DFT results

Ga2Al4As3Bi3 in P3m1, in the Ga2Al4As3Sb3 lattice by TASK -> optical reflectance for 589 nm light 30.66 %, refractive index at 589 nm 3.459, extinction coefficient κ (λ = 589 nm) 0.267, refractive index at 193 nm 1.535, extinction coefficient κ (λ = 193 nm) 2.577
Ti4CoCu8Al3 in P4/mmm, at 8 GPa by DFT (PBEsol) -> N(E) within ~0.4 eV of EF 0.772 states/eV per atom, spin polarisation in the vicinity of the Fermi level -10.87 %, largest on-site spin moment 1.203 Bohr magnetons